Calculated properties

| Formula | Symmetry | System | Theory | Remark | Result | observed |
|---|---|---|---|---|---|---|
| Ni5Al3 | Cmmm | jump of one host Ni atom into a neighboring Ni vacancy, 2.6 Å jump with fractional vector 0.28, 0, 0.5, from the 2a Ni site to the 4h Ni site, with the a axis shorter than b | PBEsol + a wind-force scattering model | the same calculation in r2SCAN missed its lab check; its sign is often wrong in transition metals | electron-wind coefficient K, the wind's effective charge times the resistivity (negative if pushed along the electron flow) (current along the jump) -64 μΩ cm | - |
| zinc blende ZnS | No. 216 | P_{S}, global-minimum configuration found for each charge state | DD-r2SCAN | not checked against measurements | transition level above valence band (0/-1) 1.07 eV; pressure coefficient of the transition level's height above the valence band (0/-1) -9 meV/GPa; pressure coefficient of the transition level's depth below the conduction band (0/-1) 70 meV/GPa | ZnS (phase not stated): defect level above the valence band 550 meV, or 0.55 eV (for P, acceptor) |
| non-crystalline In-Ga oxide of metal composition In:Ga = 1:5 | - | O atom (bonded to 3 Ga; 2.35 Å from the defect) at an O vacancy holding one H (charge +1; as H on metal; the missing O was bonded to 3 Ga; nearest metals Ga at 2.0 Å, Ga at 2.2 Å, Ga at 2.7 Å, Ga at 3.0 Å and Ga at 3.3 Å) | HSE06 on r2SCAN geometries | such values missed their lab check; a learned potential made the glass; includes a lasting rearrangement of the glass | quadrupole coupling C_Q of ¹⁷O 7.26 MHz | - |
| an isolated pair of neutral As and La atoms | - | lowest electronic state found, classical scattering by the repulsive part of the potential, by centre-of-mass energy | scalar-relativistic PBE0 | not checked against measurements | momentum-transfer cross section (at 100 eV) 5.22 Å²; momentum-transfer cross section (at 300 eV) 3.21 Å²; momentum-transfer cross section (at 1000 eV) 1.75 Å²; momentum-transfer cross section (at 3000 eV) 0.921 Å² | - |
| Hf(NEtMe)4 adsorbed on amorphous SiO2 with 2.1 OSiMe3 and 2.1 OH per nm² | - | coverage 0.69 × 10¹⁴ cm⁻², molecular state | ωB97M-V//r2SCAN+rVV10 | not checked against measurements; one small patch, and a learned potential made the glass; the surface is metastable, as it has a lower form | adsorption energy (negative if bound) -1.11 eV | - |
| complex of F with a Si dangling bond (back-bond atoms: Ge, O, Si) near the interface of HfO2/SiO2 on Si0.5Ge0.5(001) held at the in-plane lattice constant of Si | - | Si0.5Ge0.5 side, 0.6 Å from interface 1, i.e. the upper (001) face of Si0.5Ge0.5 meeting SiO2 | r²SCAN | one site in one model; shallow levels aren't counted; a lower structure may be missing | stable charge across the gap of Si0.5Ge0.5 0.00 e | - |
| amorphous indium gallium zinc oxide with an atomic ratio of In:Ga:Zn = 4:2:3 | - | O atom (of a hydroxyl; neighbours Zn at 2.02 Å (which has 4 O), In at 2.29 Å (6 O), Zn at 2.32 Å (5 O); H at 0.970 Å; 0.97 Å from the defect) at interstitial H (charge +1; as a hydroxyl; nearest metals Zn at 2.3 Å, Zn at 2.6 Å, Zn at 2.7 Å, In at 2.8 Å and In at 2.8 Å) | LAK on r2SCAN geometries | such values missed their lab check; a learned potential made the glass | quadrupole coupling C_Q of ¹⁷O -6.68 MHz; field-gradient asymmetry η 0.66 | - |
| clean W(110) | - | HfCl4 adsorbed on a full inhibitor layer of acetylacetone (enol) (bound by Hacac → C5H7O2* + ½ H2; 2.7 per nm²), surface cell area 1.48 nm² | r2SCAN+rVV10 | - | shortest distance from the molecule's Hf to an inhibitor's H 2.77 Å; height of the precursor's Hf above the undisturbed layer's top heavy atom 3.1 Å; net Bader charge of the adsorbed molecule -0.01 e | - |
| initially bare monoclinic ZrO2(-111), after adsorbing 0.8 HBr per nm² | - | 1.33 nm² cell | r2SCAN+rVV10 | from a provisional projection | mean ICOHP of the intact back bonds to Zr before the modification (surface O bonded to 1 H of the added atoms) -6.47 eV; mean ICOHP of the intact back bonds to Zr after the modification (surface O bonded to 1 H of the added atoms) -3.90 eV | - |
| amorphous indium gallium zinc oxide with an atomic ratio of In:Ga:Zn = 2:1:2 | - | O atom (bonded to 2 In, 1 Ga and 1 Zn at 1.97 to 2.25 Å), undefected host, quenched structure no. 2 | LAK on r2SCAN geometries | such values missed their lab check; a learned potential made the glass | quadrupole coupling C_Q of ¹⁷O 2.46 MHz | - |
| CF2CO adsorbed on Ir(211) | - | - | r2SCAN+rVV10//rev-vdW-DF2 | the same calculation in rev-vdW-DF2 missed its lab check on binding energies | harmonic free energy of adsorption at 10 Pa (200 °C) -2.52 eV; harmonic free energy of adsorption at 10 Pa (300 °C) -2.22 eV; harmonic free energy of adsorption at 10 Pa (400 °C) -1.91 eV | - |
| step MoCl4* + B* → MoCl3* + BCl* on Mo(110) with a preadsorbed B coverage of 23.2 nm⁻² | - | supercell area of 1.12 nm² | optB88-vdW//rev-vdW-DF2 | the same calculation in rev-vdW-DF2 missed its lab check on clean surfaces' barriers; the barrier may be too high, as the path starts above the reactants' lowest state | energy of the transition state less that on the clean surface, both relative to the gas 1.16 eV | - |
| unsupported 6-cation-layer slab model of the (0001) surface of α-Ga2O3 (corundum, R-3c) | - | Miller indices referred to a 5.0 × 5.0 × 13.4 Å cell, 2 H2O adsorbed per 22 Å² surface cell on each side | one-shot HSE06 on r2SCAN+rVV10 orbitals and geometries | this method missed its lab check; some molecules are loosely bound and turn easily; sensitive to the arrangement of H; the k-mesh can miss a band edge | ionisation energy (from the bulk band edge, mean of both faces) 8.20 eV | - |
| the gas-phase dissociative electron attachment e⁻ + HfCpF2 → HfF2 + Cp⁻ | - | - | B2GP-PLYP-D3(BJ)//ωB97X-D3(BJ) | not checked against measurements; the spin-orbit correction may lower a closed shell slightly too much | thermochemical threshold energy at 0 K 2.60 eV | - |
| Mo in place of one Ti atom 1.8 Å below the Si-terminated C54-TiSi2(111) surface | - | axes a < b < c | RPBE on rescaled rev-vdW-DF2 geometries | the same calculation in rev-vdW-DF2 missed its lab check on pure metals; the clean surface is partly reconstructed | substitution energy (Mo taken from solid Mo, Ti returned to solid Ti) 0.67 eV; segregation energy (from the like site 4.7 Å deep, negative if this site is favored) 0.37 eV | - |
| Sr and Hf co-doped wurtzite GaN (4.17% and 4.17% of cation sites, respectively) | - | σ = 0, monodomain, single SQS configuration, Ga44Sr2Hf2N48 | r2SCAN+rVV10 | - | clamped-ion piezoelectric constant e33 -0.87 C/m²; internal-strain part of the piezoelectric constant e33 1.83 C/m²; clamped-ion elastic constant C33 426 GPa | - |